Computed values

r2SCAN gives RbHgBr3 (C2/m) a heat of formation of -1.3 eV per atom.

r²SCAN+D3(BJ) predicts that SnPtS3Se (No. 8) has a length of lattice vector a of 13.16 Å, a lattice parameter b of 3.634 Å and a unit-cell edge length c of 6.287 Å.

r2SCAN predicts that a (10-11)-oriented Ta7Cr6 surface (No. 166) (8.4 Å thick film) has a DOS within ~0.2 eV of EF of 1.026 states/eV per atom.

HSE06 predicts that a slab model of the (101) surface of WRh3Al2 (approximately 11 Å in thickness, {301}-oriented with respect to the parent tetragonal axes) has a calculated band gap Eg of 0.0 eV.

r²SCAN+SOC predicts that Hf2Zr5MoC4N4 (Fmm2) (close pair) has a DOS within ~0.4 eV of EF of 0.252 states/eV per atom.

HISS+SOC gives the (001) surface of SrLaAgSe3 (P21/m) (9.7 Å film) an electron affinity (EA) of 3.2 eV.

LDA predicts that a tin substitutional on indium (Sn_{In}) in HgIn2PbCl4 (No. 12) (1 out of 6) (remark: doubtful: it includes the strain energy of another functional's geometry) has an energy of substitution of 0.7 eV.

MACE-MPA-0+D3(BJ) (machine-learned potential) gives Sr2ZnPBi (No. 36) a heat of formation of -0.8 eV per atom.

r²SCAN+rVV10 gives a (110)-oriented V4MnAl surface (No. 123) (6.3 Å thick film) (remark: doubtful) a γ_surf of 2.4 J/m2.

vdW-DF2 gives a zinc substitutional on cobalt (Zn_{Co}) in CoPt3 (No. 139) (1 out of 8) a DOS within ~0.4 eV of EF of 1.279 states/eV per atom, a spin polarisation near the Fermi level of -24.84 %, a total magnetization of the cell of 18.01 Bohr magnetons and a highest spin magnetic moment among all atomic sites of 1.823 Bohr magnetons.

MGGAC gives the (10-10) surface of Y3RhIn2Al3 (P-62m) (12.3 Å film) a calculated band gap Eg of 0.0 eV.

GAM gives WMo2O6 (No. 136) a DOS within ~0.4 eV of EF of 0.380 states/eV per atom.